Computed values

Compound, Theory, Remark, Result
Nb on W's site beside N on Se's site in free-standing monolayer 2H-WSe2, r2SCAN+rVV10, "a lower bound, as the guest's own compounds aren't counted; not checked against measurements", "ΔEf(q = 0) at the W-rich limit, with μ_Nb set by Nb(bcc) and μ_N by N2(g) -0.88 eV; ΔEf(q = 0) at the Se-rich limit, with μ_Nb set by Nb(bcc) and μ_N by N2(g) -1.69 eV"
an adatom of Ru on free-standing monolayer 2H-WS2, HSE06, a hybrid suits the metal reservoir poorly; not checked against measurements, ΔHf for q = 0 with hcp Ru as the reservoir 3.60 eV
Sb-for-N substitution in a suspended h-BN monolayer, r2SCAN+rVV10, depends on the cell's size; not checked against measurements, formation energy when neutral (from solid Sb and N2 gas) 6.44 eV
an adatom of Se on free-standing monolayer 1T-SnSe2, HSE06, not checked against measurements, "neutral defect formation energy relative to bulk Se 0.83 eV; E_form of the neutral defect, Sn-rich 1.44 eV; E_form of the neutral defect, Se-rich 0.83 eV"
CN substituting for S in freestanding monolayer 2H-MoS2, r2SCAN+rVV10, "a lower bound, as the guest's own compounds aren't counted; not checked against measurements", "charge-neutral formation energy, Mo-rich limit, C from graphite, N from the N2 molecule 2.26 eV; charge-neutral formation energy, S-rich limit, C from graphite, N from the N2 molecule 3.65 eV"
Cr_Mo-V_Te defect pair in a free-standing 2H-MoTe2 monolayer, rev-vdW-DF2, "a lower bound, as the guest's own compounds aren't counted; not checked against measurements", "formation energy of the neutral defect under Mo-rich conditions, with μ_Cr referenced to bcc Cr 2.72 eV; formation energy of the neutral defect under Te-rich conditions, with μ_Cr referenced to bcc Cr 2.46 eV"
Mn-for-Zr substitution in a freestanding 1T-phase ZrSe2 monolayer, r2SCAN+rVV10, not checked against measurements, formation energy when neutral (from α-Mn and hcp Zr) 3.11 eV
adjacent S vacancies in the same plane of free-standing monolayer 1T-SnS2, HSE06, the same atoms are lower as another defect; not checked against measurements, "neutral-defect formation energy with μ_S from α-S 3.20 eV; E_form of the neutral defect, Sn-rich 1.84 eV; E_form of the neutral defect, S-rich 3.20 eV"
Ni_Se in free-standing monolayer 2H-MoSe2, r2SCAN+rVV10, "a lower bound, as the guest's own compounds aren't counted; not checked against measurements", formation energy at q = 0 under molybdenum-rich conditions with face-centered cubic nickel as the Ni source 2.43 eV; formation energy at q = 0 under selenium-rich conditions with face-centered cubic nickel as the Ni source 3.46 eV
Al_Ga in free-standing monolayer GaS, HSE06, not checked against measurements, formation energy when neutral (from fcc Al and solid Ga) -0.55 eV
F on Se's site in free-standing monolayer InSe, r2SCAN+rVV10, "a lower bound, as the guest's own compounds aren't counted; not checked against measurements", "E^f(q = 0) at the In-rich limit, F chemical potential set by gaseous F2 -2.38 eV; E^f(q = 0) at the Se-rich limit, F chemical potential set by gaseous F2 -1.18 eV"
Cl_ads on free-standing monolayer penta-PdSe2, r2SCAN+rVV10, not checked against measurements, formation energy of the neutral defect relative to gas-phase Cl2 -0.28 eV